Formula & Symmetry & System & Method & Remark & Result \\
\hline
Co (cobalt) & #194 & (0001) cleavage through a layer of substitutional In on Co sites, In coverage 4.78 atoms nm⁻² or 1 per 4 primitive 1×1 cells, no net cell charge, cleavage through a 1.98 Å interlayer gap & RPBE on rescaled PBEsol geometries & not checked against measurements & rigid ΔW_sep per In atom (doped minus pure crystal) -1.21 eV; maximum traction under rigid separation (estimated at the PBEsol peak-traction opening) 23.1 GPa; relative shift of the maximum traction from the pure-crystal value, estimated at the opening of maximum traction in PBEsol -20.2 % \\
RuAl(110) surface carrying 16.0 adsorbed chlorine atoms per nm², with no adsorbates beforehand & - & cell area 1.00 nm² & r2SCAN+rVV10 & a rebuilt layer, which a real surface needn't reach; r2SCAN+rVV10's magnetism here may be an artefact & pre-modification mean Bader charge of surface Ru that becomes bonded to 2 added Cl -1.83 e; Q_Bader (mean, after modification) of surface Ru bonded to 2 added Cl -1.00 e; ⟨d(Ru–Al)⟩ of the intact back bonds before modification for surface Ru bonded to 2 of the added Cl atoms 2.577 Å; mean d(Ru–Al) of intact back bonds, post-modification, surface Ru with 2 added Cl 2.598 Å \\
low-density a-InGaZnO4 model with ρ = 4.75 g·cm⁻³ & - & In atom (with a share of the trapped electrons; neighbours O at 2.12, 2.18 and 2.18 Å; nearest metal Zn at 2.49 Å; 4.74 Å from the defect) at interstitial H (charge -1; as a hydroxyl; nearest metals Zn at 2.4 Å, In at 2.7 Å, In at 2.8 Å, Zn at 2.9 Å and In at 2.9 Å) & DFT (r2SCAN) & a learned potential made the glass; metals trap two of the electrons, and in HSE06 such forms are almost never as stable as charge +1; includes a lasting rearrangement of the glass & change in atomic-sphere s occupancy Δns (same atom, with the defect minus without) 0.20 \\
free-standing wz-ZnO(0001) (bulk space group P6_3mc, thickness of 7 cation layers) & - & clean slab & r2SCAN+rVV10 & not checked against measurements & mean QTAIM charge of the cations in cation plane 1 from the surface at the positive end of the polarization 1.10 e; mean QTAIM charge of the cations in cation plane 2 from the surface at the positive end of the polarization 1.25 e; mean QTAIM charge of the cations in cation plane 3 from the surface at the positive end of the polarization 1.27 e; mean QTAIM charge of the cations in cation plane 4 from the surface at the positive end of the polarization 1.27 e; mean QTAIM charge of the cations in cation plane 5 from the surface at the positive end of the polarization 1.27 e; mean QTAIM charge of the cations in cation plane 6 from the surface at the positive end of the polarization 1.29 e \\
quartz-type germanium dioxide & - & interstitial tantalum atom (Ta_i) & r2SCAN with HSE06 band edges & a lower state may be missing; spin-orbit coupling matters here, and is left out; less sure for a partly filled d or f shell; an unsure finite-size correction; the host's gap may be too narrow; the guest may have taken a host atom's site & (3+/+) level relative to the valence band maximum 3.07 eV; (3+/+) level's depth below the conduction band minimum 2.42 eV \\
H-covered Si(001)-2×1 & - & reaction Cl(g) + H* → HCl(g) (abstraction by a radical) at a surface Ge atom next to Ge, 2.36 nm² cell & r2SCAN+rVV10 & not checked against measurements & reaction energy with both reactants and products at infinite separation -1.38 eV; ΔE_rxn from the separated reactants to the adsorbed products, prior to desorption -1.60 eV; desorption energy E_des (gaseous product) 0.22 eV \\
gas-phase dissociative electron attachment e⁻ + GeMe2(tBu) → GeMe(tBu) + CH3⁻ & - & - & ωB97M-V//ωB97X-D3(BJ) & not checked against measurements & thermochemical threshold Eth(0 K) 2.04 eV \\
Al(CH3)3Cl* fragmentation step giving Al(CH3)2Cl* + CH3* on a RhAl(110) slab with an Al/Rh mixed termination & - & - & harmonic transition-state theory on optB88-vdW//rev-vdW-DF2 & the same calculation in rev-vdW-DF2 missed its lab check on barriers & log10 of the reverse reaction rate per site in s⁻¹ at unit coverages and 300 °C 6.2 \\
α-gallium nitride & - & gallium vacancy (VGa), charge -2, spin 1/2, about Cs symmetry, nucleus: Ga with 4 N at 1.94 to 1.96 Å, 4.74 Å from the atom with the most spin, mean of 2 alike & DD-PBE0 on HSE06 geometries & the isotropic part lacks core polarization & A_iso(⁶⁹Ga) 4.12 MHz; Ga-69 dipolar hyperfine constant A_dip (A∥ = A_iso + 2A_dip) 1.98 MHz \\
LuRh3B2 & #191 & after r2SCAN structural relaxation & r2SCAN+SOC & - & resistivity–mean free path product for transport along a, constant-λ approximation 31.8 ×10⁻¹⁶ Ω m²; ρ₀λ product along c (constant mean free path approximation) 5.76 ×10⁻¹⁶ Ω m²; ρλ (constant λ, from direction-averaged σ) 12.7 ×10⁻¹⁶ Ω m² \\
the gas-phase reaction Si(CH3)3(N(CH3)2) + B(OH)(OSiH3)2 → Si(CH3)3(OB(OSiH3)2) + HN(CH3)2 & - & second reactant: a molecular model of boron's hydroxyl; surface modeled: silica & transition-state theory with Eckart tunneling on ωB97M-V//ωB97X-D3(BJ) & not checked against measurements; part of the path wasn't followed, so the barrier may be higher & log10 of the bimolecular rate constant in cm³/(molecule·s) at 100 °C (high-pressure limit) -21.9; log10 of the bimolecular rate constant in cm³/(molecule·s) at 200 °C (high-pressure limit) -20.8; log10 of the bimolecular rate constant in cm³/(molecule·s) at 300 °C (high-pressure limit) -20.0; log10 of the bimolecular rate constant in cm³/(molecule·s) at 400 °C (high-pressure limit) -19.5 \\
the gas-phase dissociation GeCl3(NMe2) → GeCl2(NMe2) + Cl & - & - & r2SCAN-D4//ωB97X-D3(BJ) & not checked against measurements & bond dissociation energy at 0 K 3.61 eV \\